Calculated properties

We ran GGA-PBEsol on a slab model of the (001) surface of Rh3Ti2 (about 8 Å thick) and found that its work function is 4.49 eV.

When VP4 (001) in C2/c (10.8 Å film) is calculated with GGA-PBEsol, the work function is 5.04 eV.

We ran LDA on the (010) surface of IrTe5 in C2/m (6.1 Å film) and found that its work function is 4.92 eV.

We ran TM on AgLaMgSi2 (100) in I-4m2 (8.5 Å film) and found that its work function is 3.71 eV.

When the (11-20) surface of VB3 in R-3m (7.3 Å film) is calculated with r2SCAN+D3(BJ), the work function is 4.87 eV.

When a slab model of the (10-11) surface of Al7Ta6 (about 13 Å thick, with Ga for the outermost Al) is calculated with GGA-PBEsol, the work function is 4.04 eV.

We ran HSEsol on a slab model of the (110) surface of Al3Ni2Mn (about 8 Å thick, with Ga for the outermost Al) and found that its work function is 4.84 eV.

We ran BLYP on In2Ag2Au7 (110) in C2/m (6.2 Å film) (remark: doubtful: the cells may differ in a second way, such as a distortion that only some of them made, so their differences needn't come from the stated change) and found that its work function is 4.22 eV.

When the (100) surface of PdCu8 in I4/mmm (3.8 Å film) is calculated with GGA-PBEsol (remark: doubtful: the k-mesh, or the interpolation on it, may be too coarse), the work function is 4.54 eV.

We ran HSE12s on a (11-20) film of Ag3Al (about 9 Å thick, with Au for the outermost Ag) (remark: doubtful) and found that its work function is 4.69 eV.

When VTi3C2P2 (11-20) in P3m1 (7.8 Å film) is calculated with HSE, the work function is 4.20 eV.

When a slab model of the (0001) surface of CuAg4 (about 11 Å thick ({111} on the underlying cubic axes), with Li for the outermost Ag) is calculated with HISS (remark: doubtful), the work function is 3.61 eV.